DFT results

r2SCAN meta-GGA gives a Zn atom (bonded to 4 O; 3.44 Å from the defect) at interstitial H (charge -1; as H on metal; nearest metals Zn at 1.7 Å, In at 1.9 Å, Zn at 2.9 Å, In at 2.9 Å and In at 3.4 Å) in reduced-density amorphous InGaZnO₄ (ρ = 5.53 g cm⁻³) (remark: such values missed their lab check; a learned potential made the glass; usually not the lowest form at this charge) a C_Q(⁶⁷Zn) of 28.1 MHz and an EFG tensor asymmetry of 0.29.

r2SCAN meta-GGA gives a Zn atom (bonded to 4 O; 3.02 Å from the defect) at interstitial H (charge +1; as a hydroxyl; nearest metals Zn at 2.4 Å, Zn at 2.4 Å, Zn at 2.5 Å, Zn at 2.9 Å and Zn at 2.9 Å) in amorphous InZnO_x (In/Zn = 1/3) (remark: such values missed their lab check; a learned potential made the glass) a C_Q(⁶⁷Zn) of 20.2 MHz and an EFG tensor asymmetry of 0.49.

HSE06 on r²SCAN geometries predicts that a Zn atom (bonded to 4 O; 3.53 Å from the defect) at an O vacancy holding one H (charge +1; as H on metal; the missing O was bonded to 1 In, 1 Ga and 2 Zn; nearest metals Zn at 2.0 Å, Zn at 2.0 Å, In at 2.2 Å, Ga at 2.5 Å and Zn at 3.4 Å) in amorphous In-Ga-Zn oxide (In:Ga:Zn = 1:1:2) (remark: such values missed their lab check; a learned potential made the glass) has a C_Q(⁶⁷Zn) of 18.5 MHz.

r2SCAN meta-GGA predicts that a Zn atom (bonded to 5 O at 1.92 to 2.28 Å) in amorphous In-Ga-Zn oxide (In:Ga:Zn = 4:1:1) (defect-free, quenched sample 4) (remark: such values missed their lab check; a learned potential made the glass) has a C_Q(⁶⁷Zn) of -25.5 MHz and an EFG tensor asymmetry of 0.82.

LAK on r²SCAN geometries predicts that a Zn atom (with a share of the trapped electrons; neighbours O at 2.05, 2.07 and 2.21 Å; nearest metal Zn at 2.50 Å; 2.33 Å from the defect) at interstitial H (charge -1; as a hydroxyl; nearest metals Zn at 2.3 Å, Zn at 2.4 Å, Ga at 2.5 Å, Zn at 2.5 Å and Zn at 2.6 Å) in amorphous Ga-Zn oxide (Ga:Zn = 1:5) (remark: such values missed their lab check; a learned potential made the glass; it may ionize in a larger cell; metals trap two of the electrons, and in HSE06 such forms are almost never as stable as charge +1; includes a lasting rearrangement of the glass) has a C_Q(⁶⁷Zn) of 22.2 MHz and an EFG tensor asymmetry of 0.78.

HSE06 on r²SCAN geometries predicts that a Zn atom (bonded to 4 O; 3.43 Å from the defect) at an O vacancy (charge 0; the missing O was bonded to 1 In, 1 Ga and 2 Zn; nearest metals Ga at 1.6 Å, Zn at 1.7 Å, In at 2.4 Å, Zn at 2.6 Å and Zn at 3.3 Å) in amorphous multicomponent oxide with In, Ga and Zn cations in a mole ratio of 1:1:4 (remark: such values missed their lab check; a learned potential made the glass) has a C_Q(⁶⁷Zn) of -19.5 MHz.

r2SCAN meta-GGA gives a Zn atom (bonded to 4 O; 3.63 Å from the defect) at an O vacancy (charge 0; the missing O was bonded to 3 Ga; nearest metals Ga at 1.6 Å, Ga at 1.7 Å, Ga at 2.4 Å, Ga at 2.8 Å and Zn at 3.1 Å) in amorphous Ga-Zn oxide (Ga:Zn = 2:1) (remark: such values missed their lab check; a learned potential made the glass; includes a lasting rearrangement of the glass) a C_Q(⁶⁷Zn) of 24.9 MHz and an EFG tensor asymmetry of 0.70.

HSE06 on r²SCAN geometries gives a Zn atom (bonded to 4 O at 1.90 to 2.08 Å) in amorphous In-Ga-Zn oxide (In:Ga:Zn = 1:3:6) (defect-free, quenched sample 2) (remark: such values missed their lab check; a learned potential made the glass) a C_Q(⁶⁷Zn) of 20.9 MHz.

LAK on r²SCAN geometries gives a Zn atom (bonded to 4 O; 2.37 Å from the defect) at an O vacancy (charge 0; the missing O was bonded to 1 In and 3 Zn; nearest metals In at 1.5 Å, Zn at 1.5 Å, Zn at 2.4 Å, Zn at 2.9 Å and In at 3.5 Å) in amorphous multicomponent oxide with In, Ga and Zn cations in a mole ratio of 5:1:6 (remark: such values missed their lab check; a learned potential made the glass; it may ionize in a larger cell) a C_Q(⁶⁷Zn) of 29.3 MHz.

HSE06 on r²SCAN geometries gives a Zn atom (neighbours O at 1.96, 2.00 and 2.01 Å; H at 1.70 Å; nearest metal Zn at 2.87 Å; 1.7 Å from the defect) at an O vacancy holding one H (charge +1; as H on metal; the missing O was bonded to 1 In and 4 Zn; nearest metals Zn at 1.8 Å, Zn at 2.2 Å, In at 2.2 Å, Zn at 2.6 Å and Zn at 2.7 Å) in amorphous InZnO_x (In/Zn = 1/5) (remark: such values missed their lab check; a learned potential made the glass) a C_Q(⁶⁷Zn) of -14.9 MHz and an EFG tensor asymmetry of 0.66.

r2SCAN meta-GGA gives a Zn atom (bonded to 5 O; to 4 O without the defect; 2.86 Å from the defect) at interstitial H (charge -1; as a hydroxyl; nearest metals Zn at 2.6 Å, In at 2.7 Å, In at 2.8 Å, Zn at 2.9 Å and In at 3.1 Å) in amorphous InZnO_x (In/Zn = 2/1) (remark: such values missed their lab check; a learned potential made the glass; it may ionize in a larger cell; metals trap two of the electrons, and in HSE06 such forms are almost never as stable as charge +1) a C_Q(⁶⁷Zn) of 15.2 MHz and an EFG tensor asymmetry of 0.37.

HSE06 on r²SCAN geometries gives a Zn atom (neighbours O at 1.88, 1.98 and 2.01 Å; H at 1.61 Å; nearest metal Zn at 3.15 Å; 1.61 Å from the defect) at an O vacancy holding one H (charge +1; as H on metal; the missing O was bonded to 1 Ga and 3 Zn; nearest metals Zn at 1.7 Å, Zn at 1.8 Å, Zn at 2.6 Å, Ga at 3.2 Å and Ga at 3.2 Å) in amorphous Ga-Zn oxide (Ga:Zn = 1:1) (remark: such values missed their lab check; a learned potential made the glass; includes a lasting rearrangement of the glass) a C_Q(⁶⁷Zn) of 23.6 MHz and an EFG tensor asymmetry of 0.45.

LAK on r²SCAN geometries gives a Zn atom (bonded to 4 O; 3.26 Å from the defect) at an O vacancy holding one H (charge +1; as H on metal; the missing O was bonded to 2 In and 1 Ga; nearest metals In at 2.0 Å, In at 2.1 Å, Ga at 3.0 Å, In at 3.3 Å and Zn at 3.3 Å) in amorphous In-Ga-Zn oxide (In:Ga:Zn = 1:2:1) (remark: such values missed their lab check; a learned potential made the glass) a C_Q(⁶⁷Zn) of -16.3 MHz.

r2SCAN meta-GGA gives a Zn atom (bonded to 4 O at 1.91 to 2.03 Å) in amorphous multicomponent oxide with In, Ga and Zn cations in a mole ratio of 2:1:1 (sample 2, generated by quenching, no defect introduced) (remark: such values missed their lab check; a learned potential made the glass) a C_Q(⁶⁷Zn) of 24.3 MHz and an EFG tensor asymmetry of 0.64.

HSE06 on r²SCAN geometries predicts that a Zn atom (bonded to 4 O; to 5 O without the defect; 3.70 Å from the defect) at an O vacancy holding one H (charge -1; as H on metal; the missing O was bonded to 3 In and 1 Zn; nearest metals In at 1.7 Å, In at 2.1 Å, In at 2.5 Å, In at 2.7 Å and Zn at 3.7 Å) in amorphous In-Ga-Zn oxide (In:Ga:Zn = 3:1:2) (remark: such values missed their lab check; a learned potential made the glass; it may ionize in a larger cell; metals trap two of the electrons, and in HSE06 such forms are almost never as stable as charge +1) has a C_Q(⁶⁷Zn) of -16.9 MHz.

HSE06 on r²SCAN geometries gives a Zn atom (bonded to 4 O; 3.71 Å from the defect) at interstitial H (charge -1; as H on metal; nearest metals Zn at 1.7 Å, Zn at 1.7 Å, Zn at 2.6 Å, Ga at 2.6 Å and Zn at 3.4 Å) in amorphous GaZnO_x (Ga/Zn = 1/2) (remark: such values missed their lab check; a learned potential made the glass; usually not the lowest form at this charge) a C_Q(⁶⁷Zn) of 22.0 MHz.